With HISS, we obtain for TiW in I4/mmm, tetragonal a calculated band gap of 0.00 eV.
Calculations on CaMgO2 in Pmmn, orthorhombic with hybrid DFT (HSE06) yield a calculated band gap of 5.90 eV.
Calculations on Sr4AsSe2I in P2/m, monoclinic with B3LYP yield a calculated band gap of 1.85 eV.
With WC, we obtain for NaLiBe2Sb2 in P-3m1, trigonal a calculated band gap of 0.86 eV.